Computed values

Ti2FeCu (#123) by HISS -> volume 13.4 Å³ per atom
Na4WO5 (#79) by PBEsol -> mean electron mass 4.17 electron masses
Rb2PtBrCl2I (#38) by PET-OMat-S (machine-learned potential) (remark: without LO-TO splitting) -> top optical phonon 301 cm⁻¹
Ni5Al6 (#71), +2% (001) biaxial strain, out-of-plane dimension fixed by PBEsol -> computed band gap 0.00 eV
HfV4Mo (#65) by PBEsol -> density of states within about 0.2 eV of the Fermi level 1.240 states/eV per atom, shear modulus (Hill average) 62.35 GPa, Young's modulus (Hill average) 167.8 GPa, Poisson's ratio (Hill average) 0.345, longitudinal speed of sound in a polycrystal 5.412 km/s, transverse speed of sound in a polycrystal 2.630 km/s
NbCo3Si5 (#119) by r2SCAN -> elastic constant C33 293.0 GPa, elastic constant C44 89.94 GPa, Poisson's ratio (Hill average) 0.299, longitudinal speed of sound in a polycrystal 7.431 km/s, transverse speed of sound in a polycrystal 3.978 km/s, elastic Debye temperature 557.0 K
WRu8 (#139), +1.5% [001]/[110] shear strain by r2SCAN -> density of states within about 0.2 eV of the Fermi level 1.044 states/eV per atom, energy relative to the unstrained cell 2.264 meV/atom, shear stress 3.517 GPa
C10H4Cl4N2O2 (#15), pressurized to 4.5 GPa by vdW-DF-cx -> computed band gap 2.31 eV
SnGe2SiO8 (Cmmm) by MACE-MPA-0 (machine-learned potential) -> energy of formation -1.99 eV per atom
PbMg2Se2Te (#156) by r2SCAN -> energy of formation -1.03 eV per atom
Mn12Si5 (#155) by PET-OMat-S (machine-learned potential) -> bulk modulus 161 GPa
Sr2LuInTe4 (#10) by r2SCAN -> energy of formation -1.47 eV per atom
Li2BeSn (#216) by PBEsol -> bulk modulus 53 GPa
NaLiRaSnSe4 (#82) by PBEsol -> computed smallest direct gap 1.914 eV
Sc3CoPb3Ge2 (#189) by PET-OMat-S (machine-learned potential) (remark: without LO-TO splitting) -> top optical phonon 204 cm⁻¹
WMo2CrC4 (#8) by optB88-vdW -> density of states within about 0.4 eV of the Fermi level 0.265 states/eV per atom